[optB88-vdW//r²SCAN+rVV10] bare W(110), reaction HfCpCl3 → Hf(C5H5)Cl2* + Cl* (HfCpCl3 = trichloro(cyclopentadienyl)hafnium) at a full inhibitor layer of acetic acid (bound by AcOH → C2H3O2* + ½ H2; 7.4 per nm²), 1.48 nm² cell (remark: not checked against measurements; the inhibitors move aside, over an unknown barrier): transition-state energy (relative to the separated reactants) = 1.93 eV, activation barrier (from the adsorbed state) = 2.63 eV, reaction energy (from the separated reactants to the adsorbed products) = 1.07 eV
[PBEsol on r²SCAN geometries] TiN (Fm-3m), Cu at the N position (remark: not checked against measurements): solution energy (against bulk Cu and N2) = 6.21 eV
[r²SCAN-D4/SMD//B3LYP-D4] aqueous-phase hydrolysis by H2O of the Si–O bond of the SiO_xN_y model cluster Si(OSiH3)2(NH2)-OSiH3, 3 further explicit waters, in pure water, associative path (remark: this method missed its lab check): Gibbs energy barrier at 25 °C (largest rise from the reactants or any minimum reached first) = 73.4 kJ/mol, log10 of the Eyring rate per bond in s⁻¹ (25 °C, in pure water) = -0.1
[DFT-PBEsol] monoclinic (P21/c) ZrO2 with Gd on 3.12% of the cation sites, Ga on 3.12% of the cation sites and compensating vacancies on 1.56% of the O sites, stress-free, one quasi-random Zr30GdGaO63 cell: mean static permittivity (at fixed strain) = 20.6, lowest principal static permittivity (at fixed strain) = 17.7, middle principal static permittivity (at fixed strain) = 21.4, highest principal static permittivity (at fixed strain) = 22.8
[DFT-PBEsol] GaN (P63mc), ordered substitutional alloy with Be occupying 1/8 of the Ga sites, wurtzite structure, neutral Ga7BeN8 cell of symmetry P3m1, in tension along [0001], other stresses relaxed: true tensile stress (at 10.3% tensile strain) = 27.7 GPa, true tensile stress (at 10.6% tensile strain) = 27.3 GPa, true tensile stress (at 10.9% tensile strain) = 26.6 GPa, true tensile stress (at 11.2% tensile strain) = 24.4 GPa, true tensile stress (at 12.5% tensile strain) = 25.6 GPa
[DFT-r2SCAN] In-Ga-Zn oxide (amorphous, 1:1:2 metal atomic ratio), In atom (with a share of the trapped electrons; neighbours O at 2.13, 2.17 and 2.24 Å; nearest metal Zn at 2.61 Å; 1.51 Å from the defect) at an O vacancy (charge 0; the missing O was bonded to 1 In, 1 Ga and 2 Zn; nearest metals In at 1.5 Å, Zn at 2.2 Å, Zn at 2.3 Å, Ga at 2.7 Å and Zn at 3.5 Å) (remark: not checked against measurements; a learned potential made the glass; with the core hole its sign may differ): initial-state In 1s binding-energy shift (relative to its element's mean in the defect-free film) = 0.34 eV, initial-state In 1s binding-energy shift (relative to the same atom without the defect) = -0.12 eV
[ωB97M-V//ωB97X-D3(BJ)] ZnCl(OH)⁺ → OH⁺ + ZnCl (gas phase) (remark: not checked against measurements): dissociation energy at 0 K = 6.01 eV
[rev-vdW-DF2//r²SCAN+rVV10] clean (110) surface of molybdenum, reaction Ru(dmbd)(CO)3 → Ru(CO)3* + dmbd* (Ru(dmbd)(CO)3 = tricarbonyl(2,3-dimethylbutadiene)ruthenium), 1.12 nm² cell (remark: not checked against measurements): reaction energy (from the separated reactants to the adsorbed products, with the surface annealed) = -5.46 eV
[LAK on r²SCAN geometries] In-Ga-Zn oxide (amorphous, 5:1:3 metal atomic ratio), O atom (bonded to 2 In and 1 Ga; 2.68 Å from the defect) at an O vacancy holding one H (charge +1; as H on metal; the missing O was bonded to 3 In and 1 Ga; nearest metals Ga at 1.8 Å, In at 2.2 Å, In at 2.3 Å, In at 2.3 Å and In at 3.4 Å) (remark: such values missed their lab check; a learned potential made the glass): quadrupole coupling C_Q of ¹⁷O = -3.80 MHz
[transition-state theory on HSE06-D3(BJ)//r²SCAN+rVV10] clean Ge(001)-2×1, with its top layer of Si, reaction SiH2Cl2(g) → SiHCl2* + H* (dissociative adsorption) at the two atoms of one dimer (bare Si and bare Si), 2.56 nm² cell (remark: r2SCAN+rVV10 missed its lab check on barriers): log10 of the rate of crossing the barrier in s⁻¹ (from the gas at 1 Torr, per free site, 300 °C) = 4.0, log10 of the rate of crossing the barrier in s⁻¹ (from the gas at 1 Torr, per free site, 400 °C) = 3.6, log10 of the rate of crossing the barrier in s⁻¹ (from the gas at 1 Torr, per free site, 500 °C) = 3.3, log10 of the rate constant of crossing the barrier in s⁻¹ (from the adsorbed state, 300 °C) = 10.1, log10 of the rate constant of crossing the barrier in s⁻¹ (from the adsorbed state, 400 °C) = 10.4, log10 of the rate constant of crossing the barrier in s⁻¹ (from the adsorbed state, 500 °C) = 10.7
[B3LYP-D4/C-PCM] second intermediate in the aqueous cleavage of the Si-N bond of Si(NHSiH3)F2-NHSiH3 (a cluster model of silicon nitride) by HF with H3O⁺, 3 further explicit waters, etchant at 1 mol/L, its parts already together, associative path; at this point: adduct: Si-N distance (bond to the leaving group) = 1.856 Å
[ωB97M-V/SMD//B3LYP-D4] the aqueous oxidation of the Si-Sn bond of SiF3-SnH3 (a cluster model of SiGeSn) by peracetic acid, 3 further explicit waters, etchant at 1 mol/L, multistep oxidation (remark: this method missed its lab check): gas-phase electronic part of the Gibbs energy barrier at 25 °C = 21.1 kJ/mol, continuum solvation part of the Gibbs energy barrier at 25 °C = -38.5 kJ/mol, zero-point part of the Gibbs energy barrier at 25 °C = 1.5 kJ/mol, thermal enthalpy part of the Gibbs energy barrier at 25 °C = -1.6 kJ/mol, entropic (-TΔS) part of the Gibbs energy barrier at 25 °C = 58.6 kJ/mol
[HSE06 ΔSCF on r²SCAN geometries] monoclinic HfO2 (P21/c), C on O's site next to N on O's site, charge +3, on the O site with 3 Hf at 2.04 to 2.14 Å, atom: N with 1 C at 1.18 Å and 3 Hf at 2.33 to 2.77 Å, part of the defect (remark: such values missed their lab check): core-level N 1s binding-energy shift (relative to N on O's site at charge -1) = 5.13 eV
[r²SCAN+rVV10] Ba-doped m-HfO2 (P21/c), 3.12 cat% Ba, with 1.56% compensating O vacancies, clamped to the polar phase's (111) plane at +2% biaxial strain, in its own lowest orientation, one quasi-random Hf31BaO63 cell (remark: not checked against measurements): mean static permittivity (at fixed strain) = 18.5, static permittivity normal to the film (at fixed strain, with its long axis at about 55° to the film's normal, its twofold axis at about 55° to the film's normal and the normal within its obtuse angle) = 19.7, mean optical permittivity = 4.70, lowest principal static permittivity (at fixed strain) = 15.6, middle principal static permittivity (at fixed strain) = 19.7, highest principal static permittivity (at fixed strain) = 20.2
[BEEF-vdW on rev-vdW-DF2 geometries] bare Ru(0001), ordered monolayer of the phosphonic acid C8H19O3P (R-PO(OH)2 → RPO3H* + ½ H2, R = octyl) (remark: not checked against measurements; a small difference, which magnifies errors): reaction energy per added molecule (on going from 3.17 to 3.97 per nm², negative if favourable) = -1.7 eV, reaction energy per added molecule (on going from 3.97 to 4.54 per nm², negative if favourable) = -1.4 eV
[DD-PBE0 on HSE06 geometries] HfZrO4 (Pc), Cu at the Hf position, polar orthorhombic phase, Hf and Zr in alternate (001) planes, charge 0, spin 3/2, about C1 symmetry, nucleus: Hf with 7 O at 2.01 to 2.36 Å, 4.01 Å from the atom with the most spin (remark: a lower, rearranged state exists): net spin on the atom (in its Voronoi cell) = -0.009 electrons
[rev-vdW-DF2] interstitial nitrogen just below the aluminum-terminated (100) surface of RuAl, 1.4 N atoms/nm², most stable site up to 2.15 Å deep: height of N above the clean surface's top atoms = -1.23 Å, distance from N to the nearest Al = 1.86 Å, distance from N to the nearest Ru = 2.08 Å, Bader charge of N = -1.66 e
[RPBE//rev-vdW-DF2] TiBr2 (P-3m1) (remark: not checked against measurements; has imaginary modes; open d shells are described poorly without a U): harmonic enthalpy of formation at 298 K (from solid Ti and Br2 gas at 1 bar) = -0.949 eV/atom
[ωB97X-D3(BJ)] the product complex of the gas-phase ligand exchange Al(CH3CH(CH3)O)(CH3)2 + SiH2Cl2 → Al(CH3CH(CH3)O)(CH3)Cl + SiH2ClCH3, singlet: Al-C distance (bond that the reaction breaks) = 3.81 Å, Al-C Mayer bond order (bond that the reaction breaks) = 0.00, Si-Cl distance (bond that the reaction breaks) = 4.39 Å, Si-Cl Mayer bond order (bond that the reaction breaks) = 0.00, Al-Cl distance (bond that the reaction forms) = 2.13 Å, Al-Cl Mayer bond order (bond that the reaction forms) = 1.10
[ωB97M-V/SMD//B3LYP-D4] second intermediate in the aqueous cleavage of the Si-N bond of Si(OPO(OH)2)(OH)2-NHSiH3 (a cluster model of nitride in phosphoric acid) by water, 3 further explicit waters, in pure water, associative path; at this point: adduct: Si-N Wiberg bond order (bond to the leaving group) = 0.41, intrinsic atomic orbital charge on the central Si = 1.85 e, intrinsic atomic orbital charge on the leaving N = -0.94 e
[r²SCAN+rVV10] substrate-free ZrO2 film 6 cation layers thick, cut parallel to the (010) plane of the antipolar Pbca crystal, indexed on a 10.1 × 5.3 × 5.1 Å cell, with 2 × (O replaced by 2 F) on each face per 51 Å² cell (remark: not checked against measurements): mean bond length of F bound to 2 cations (at the surface) = 2.15 Å, mean Bader charge of F bound to 2 cations (at the surface) = -0.75 e, mean bond length of O bound to 2 cations (at the surface) = 1.96 Å, mean Bader charge of O bound to 2 cations (at the surface) = -1.22 e, mean bond length of O bound to 3 cations (at the surface) = 2.12 Å, mean Bader charge of O bound to 3 cations (at the surface) = -1.34 e
[LAK] LaNiP (P63/mmc), r2SCAN structure: product ρλ of resistivity and mean free path (constant mean free path, along a) = 20.9 ×10⁻¹⁶ Ω m², product ρλ of resistivity and mean free path (constant mean free path, along c) = 65.9 ×10⁻¹⁶ Ω m², product ρλ of resistivity and mean free path (constant mean free path, from the conductivity's mean over directions) = 27.1 ×10⁻¹⁶ Ω m²
[HSE06 on r²SCAN geometries] amorphous Ga2O3, O vacancy holding two H (charge +1; as one H on metal and a hydroxyl; the missing O was bonded to 3 Ga; nearest metals Ga at 2.0 Å, Ga at 2.2 Å, Ga at 2.6 Å, Ga at 2.7 Å and Ga at 2.9 Å) (remark: not checked against measurements; a learned potential made the glass; this form is never the stable one in HSE06): standard deviation of the whole ESR pattern from In, Ga and H hyperfine splittings = 116.2 mT, standard deviation of the whole ESR pattern from In, Ga and H hyperfine splittings (without the nucleus that adds most) = 9.2 mT, participation ratio of the spin (as a share of a cell of about 180 atoms) = 0.022
[DFT-r2SCAN] amorphous In-Zn oxide (In:Zn = 1:3), Zn atom (bonded to 4 O; 3.47 Å from the defect) at an O vacancy (charge 0; the missing O was bonded to 1 In and 3 Zn; nearest metals In at 1.7 Å, Zn at 1.8 Å, Zn at 1.9 Å, Zn at 2.3 Å and Zn at 3.4 Å) (remark: such values missed their lab check; a learned potential made the glass; the sign means little, as η is near 1): quadrupole coupling C_Q of ⁶⁷Zn = -10.2 MHz, field-gradient asymmetry η = 0.95
[DFT-r2SCAN] amorphous In-Ga-Zn oxide (In:Ga:Zn = 1:3:2), O atom (bonded to 3 Ga; 3.58 Å from the defect) at interstitial H (charge -1; as a hydroxyl; nearest metals Ga at 2.3 Å, Zn at 2.5 Å, Ga at 2.8 Å, Zn at 2.8 Å and Ga at 2.9 Å) (remark: such values missed their lab check; a learned potential made the glass; metals trap two of the electrons, and in HSE06 such forms are almost never as stable as charge +1; the sign means little, as η is near 1): quadrupole coupling C_Q of ¹⁷O = 3.73 MHz, field-gradient asymmetry η = 0.92
[rev-vdW-DF2] 6-atom Ni cluster on α-cristobalite SiO2(101) at 4.9 F nm⁻², lowest form found, unreacted with the surface (remark: the same calculation in r2SCAN+rVV10 missed its lab check; rests on an intact structure that is metastable against reacting with the surface; the program warned about an electronic state): binding energy per atom against free atoms (positive if bound) = 2.65 eV
[LAK on r²SCAN geometries] In-Ga-Zn oxide (amorphous, 2:3:1 metal atomic ratio), O atom (bonded to 2 In and 1 Ga; 1.62 Å from the defect) at interstitial H (charge -1; as a hydroxyl; nearest metals Ga at 2.5 Å, Ga at 2.6 Å, Ga at 2.6 Å, In at 2.9 Å and In at 2.9 Å) (remark: such values missed their lab check; a learned potential made the glass; it may ionize in a larger cell; metals trap two of the electrons, and in HSE06 such forms are almost never as stable as charge +1): quadrupole coupling C_Q of ¹⁷O = 3.49 MHz
[DFT-HSE06] interstitial hydrogen near the interface between Si3N4 and Si(001), 0.5 Å into the Si from interface 1, bonded to 1 N at charge +1, bonded to 2 Si at charge -1, Fermi level at the VBM of Si, against H2 molecules (remark: one site in one model; not checked against measurements): formation energy (charge +1) = -0.59 eV, formation energy (charge -1) = 1.83 eV
[DFT-PBEsol] structurally amorphous Cu80C20, melt-quenched (remark: some light atoms bonded to each other; not fully relaxed; a learned potential made the glass): typical distance from C to the nearest C = 1.34 Å, typical distance from C to the nearest Cu = 1.95 Å, typical distance from Cu to the nearest Cu = 2.41 Å
[HSE06 on r²SCAN geometries] am-InGaZnO4, Zn atom (neighbours O at 1.92, 1.96 and 1.97 Å; nearest metal Ga at 2.94 Å; 1.75 Å from the defect) with the most spin in its sphere at an O vacancy (charge +1; the missing O was bonded to 3 In and 1 Zn; nearest metals Zn at 1.8 Å, In at 2.2 Å, In at 2.4 Å, In at 2.5 Å and Zn at 3.0 Å) (remark: not checked against measurements; a learned potential made the glass; the isotropic part lacks core polarization; this form is never the stable one in HSE06): isotropic ⁶⁷Zn hyperfine coupling = 305 MHz, principal ⁶⁷Zn hyperfine value (smallest in size) = 294 MHz, principal ⁶⁷Zn hyperfine value (middle in size) = 295 MHz, principal ⁶⁷Zn hyperfine value (largest in size) = 325 MHz
[RPBE + dilute-defect thermodynamics] Pt2Si (I4/mmm), Si self-interstitial (remark: not checked against measurements): effective formation energy at low temperature (stoichiometric crystal) = 2.80 eV
[r²SCAN + Landauer transport] the bcc Mo(110) / about 10 Å of melt-quenched MoO2 / bcc Mo(110) junction, the lowest in energy of 3 small samples, listed from the bottom up, close-packed rows parallel (remark: this method missed its lab check on sharp joins of pure metals; a learned potential made the glass; the film has reacted with the leads): specific resistance = 15.3 fΩ m², mean electron reflection probability = 94.7 %, Landauer conductance per area = 0.06184 ×10¹⁵ S/m²